Pb5SeS4 (310) surface (I4/m, tetragonal) by r2SCAN → surface energy 0.18 J/m2
ScBr2Cl (100) surface (C2/m, monoclinic) by r2SCAN+rVV10 → surface energy 0.10 J/m2